Simulation summary

Calculations on the reaction O-H* + BCl3 → O-BCl2* + HCl on methylated amorphous SiO2 (a model of SiOCH), with 2.8 Si-CH3 and 1.4 OH per nm² (1.45 nm² cell) with r²SCAN+rVV10 (remark: not checked against measurements; one patch of a glass that a learned potential made; the slab may have a lower form) yield a reaction energy to the adsorbed products, relative to the separated reactants of -0.79 eV, a reaction energy from the separated reactants to the separated products of -0.67 eV and a by-product desorption energy of 0.13 eV.

Calculations on SiF<sub>3</sub>I* → SiF<sub>2</sub>I* + F* on Co/Si-terminated CoSi(100) with RPBE//rev-vdW-DF2 (remark: not checked against measurements) yield an energy change of the surface reaction, each species adsorbed on its own of -0.75 eV.

With RPBE//r²SCAN+rVV10, we obtain for the reaction Hf(MeCp)2Me2 → Hf(MeCp)Me2* + MeCp* (Hf(MeCp)2Me2 = dimethylbis(methylcyclopentadienyl)hafnium) on bare tungsten(110) (in-plane cell area 1.13 nm²) (remark: not checked against measurements; other bonds change too) a reaction energy to the adsorbed products, relative to the separated reactants of 0.83 eV.

With r²SCAN+rVV10, we obtain for the reaction 2 P (top layer) → P2(g) + a dimer vacancy (desorption of a group V dimer) at the two atoms of one dimer (bare P and bare P) on clean Si(001)-2×1, strained by −3.0% in its plane, with its top layer of P (in-plane supercell area 2.22 nm²) (remark: not checked against measurements; for the first to leave a perfect terrace) a reaction energy to the separated products of 6.30 eV.